Calculated properties

tetragonal Be2GeSiP4 [#82] / AMSET without the carriers' screening of phonons (r2SCAN's bands fitted to HSE06's, with spin-orbit coupling) / AMSET electron drift mobility at T = 600 K: 193 cm²/Vs / peak n-type thermoelectric power factor S²σ at 600 K from AMSET: 25.5 μW/(cm K²) / S (AMSET, n_e = 10¹⁹ cm⁻³, T = 600 K): -279 μV/K / zT_max (n-type, 600 K, assumed κ_lat): 0.61 / electron mobility μ_e at 600 K along the second-highest-mobility axis (AMSET): 206 cm²/Vs / polar optical phonon scattering rate of electrons in the pure crystal at 600 K: 19.1 per ps
orthorhombic ZrCu2Tl2Te4 [#21] / AMSET without the carriers' screening of phonons (r2SCAN's bands fitted to HSE06's, with spin-orbit coupling) / AMSET electron drift mobility at T = 600 K: 13 cm²/Vs / peak n-type thermoelectric power factor S²σ at 600 K from AMSET: 6.2 μW/(cm K²) / S (AMSET, n_e = 10¹⁹ cm⁻³, T = 600 K): -351 μV/K / zT_max (n-type, 600 K, assumed κ_lat): 0.28 / electron mobility μ_e at 600 K along the second-highest-mobility axis (AMSET): 12 cm²/Vs / polar optical phonon scattering rate of electrons in the pure crystal at 600 K: 264.0 per ps
orthorhombic AlLiSe2 [#33] / AMSET without the carriers' screening of phonons (r2SCAN's bands fitted to HSE06's, with spin-orbit coupling) / AMSET electron drift mobility at T = 600 K: 41 cm²/Vs / peak n-type thermoelectric power factor S²σ at 600 K from AMSET: 6.7 μW/(cm K²) / S (AMSET, n_e = 10¹⁹ cm⁻³, T = 600 K): -262 μV/K / zT_max (n-type, 600 K, assumed κ_lat): 0.24 / electron mobility μ_e at 600 K along the second-highest-mobility axis (AMSET): 39 cm²/Vs / polar optical phonon scattering rate of electrons in the pure crystal at 600 K: 111.7 per ps
monoclinic ZnLiKO2 [#12] / AMSET without the carriers' screening of phonons (r2SCAN's bands fitted to HSE06's, with spin-orbit coupling) / AMSET electron drift mobility at T = 600 K: 11 cm²/Vs / peak n-type thermoelectric power factor S²σ at 600 K from AMSET: 1.5 μW/(cm K²) / S (AMSET, n_e = 10¹⁹ cm⁻³, T = 600 K): -254 μV/K / zT_max (n-type, 600 K, assumed κ_lat): 0.08 / electron mobility μ_e at 600 K along the second-highest-mobility axis (AMSET): 11 cm²/Vs / polar optical phonon scattering rate of electrons in the pure crystal at 600 K: 378.9 per ps
monoclinic Ga2Ag2TeSe3 [#5] / AMSET without the carriers' screening of phonons (r2SCAN's bands fitted to HSE06's, with spin-orbit coupling) / AMSET electron drift mobility at T = 600 K: 257 cm²/Vs / S (AMSET, n_e = 10¹⁹ cm⁻³, T = 600 K): -143 μV/K / electron mobility μ_e at 600 K along the second-highest-mobility axis (AMSET): 254 cm²/Vs / polar optical phonon scattering rate of electrons in the pure crystal at 600 K: 46.9 per ps / Fröhlich scattering fraction for electrons in the impurity-free crystal at 600 K: 93 % / electrical conductivity σ calculated with AMSET for 10¹⁹ cm⁻³ electron doping at 600 K: 285 S/cm
Cu2MgSiTe4 [I-42m] / AMSET without the carriers' screening of phonons (r2SCAN's bands fitted to HSE06's, with spin-orbit coupling) / AMSET electron drift mobility at T = 600 K: 86 cm²/Vs / S (AMSET, n_e = 10¹⁹ cm⁻³, T = 600 K): -329 μV/K / electron mobility μ_e at 600 K along the second-highest-mobility axis (AMSET): 97 cm²/Vs / polar optical phonon scattering rate of electrons in the pure crystal at 600 K: 39.2 per ps / Fröhlich scattering fraction for electrons in the impurity-free crystal at 600 K: 83 % / electrical conductivity σ calculated with AMSET for 10¹⁹ cm⁻³ electron doping at 600 K: 91 S/cm
rhombohedral ordered CdTe0.8S0.2 [#160] / AMSET without the carriers' screening of phonons (r2SCAN's bands fitted to HSE06's, with spin-orbit coupling) / AMSET electron drift mobility at T = 600 K: 125 cm²/Vs / peak n-type thermoelectric power factor S²σ at 600 K from AMSET: 3.3 μW/(cm K²) / S (AMSET, n_e = 10¹⁹ cm⁻³, T = 600 K): -152 μV/K / zT_max (n-type, 600 K, assumed κ_lat): 0.18 / electron mobility μ_e at 600 K along the second-highest-mobility axis (AMSET): 125 cm²/Vs / polar optical phonon scattering rate of electrons in the pure crystal at 600 K: 80.2 per ps
Al2SbP [I-42d] / AMSET without the carriers' screening of phonons (r2SCAN's bands fitted to HSE06's, with spin-orbit coupling) / AMSET electron drift mobility at T = 600 K: 134 cm²/Vs / peak n-type thermoelectric power factor S²σ at 600 K from AMSET: 29.9 μW/(cm K²) / S (AMSET, n_e = 10¹⁹ cm⁻³, T = 600 K): -354 μV/K / zT_max (n-type, 600 K, assumed κ_lat): 1.04 / electron mobility μ_e at 600 K along the second-highest-mobility axis (AMSET): 151 cm²/Vs / polar optical phonon scattering rate of electrons in the pure crystal at 600 K: 30.6 per ps
monoclinic InSbS3 [#11] / AMSET without the carriers' screening of phonons (r2SCAN's bands fitted to HSE06's, with spin-orbit coupling) / AMSET electron drift mobility at T = 600 K: 22 cm²/Vs / peak n-type thermoelectric power factor S²σ at 600 K from AMSET: 5.4 μW/(cm K²) / S (AMSET, n_e = 10¹⁹ cm⁻³, T = 600 K): -310 μV/K / zT_max (n-type, 600 K, assumed κ_lat): 0.27 / electron mobility μ_e at 600 K along the second-highest-mobility axis (AMSET): 10 cm²/Vs / polar optical phonon scattering rate of electrons in the pure crystal at 600 K: 190.6 per ps
monoclinic InMg2AgSe4 [#8] / AMSET without the carriers' screening of phonons (r2SCAN's bands fitted to HSE06's, with spin-orbit coupling) / AMSET electron drift mobility at T = 600 K: 79 cm²/Vs / peak n-type thermoelectric power factor S²σ at 600 K from AMSET: 3.4 μW/(cm K²) / S (AMSET, n_e = 10¹⁹ cm⁻³, T = 600 K): -179 μV/K / zT_max (n-type, 600 K, assumed κ_lat): 0.17 / electron mobility μ_e at 600 K along the second-highest-mobility axis (AMSET): 80 cm²/Vs / polar optical phonon scattering rate of electrons in the pure crystal at 600 K: 113.3 per ps
alpha-ZnP2 / AMSET without the carriers' screening of phonons (r2SCAN's bands fitted to HSE06's, with spin-orbit coupling) / AMSET electron drift mobility at T = 600 K: 58 cm²/Vs / peak n-type thermoelectric power factor S²σ at 600 K from AMSET: 31.2 μW/(cm K²) / S (AMSET, n_e = 10¹⁹ cm⁻³, T = 600 K): -424 μV/K / zT_max (n-type, 600 K, assumed κ_lat): 0.89 / electron mobility μ_e at 600 K along the second-highest-mobility axis (AMSET): 63 cm²/Vs / polar optical phonon scattering rate of electrons in the pure crystal at 600 K: 31.0 per ps
tetragonal CdAg2GeSe4 [#82], temperature: 600, bands: hse06, carriers: electrons, doping: 19 / AMSET without the carriers' screening of phonons (r2SCAN's bands fitted to HSE06's, with spin-orbit coupling) / AMSET electron drift mobility at T = 600 K: 226 cm²/Vs / electron mobility μ_e at 600 K along the second-highest-mobility axis (AMSET): 219 cm²/Vs / Fröhlich scattering fraction for electrons in the impurity-free crystal at 600 K: 93 % / polar optical phonon scattering rate of electrons in the pure crystal at 600 K: 53.6 per ps / μ_n from AMSET at 600 K and 10¹⁹ electrons/cm³: 160 cm²/Vs / electrical conductivity σ calculated with AMSET for 10¹⁹ cm⁻³ electron doping at 600 K: 257 S/cm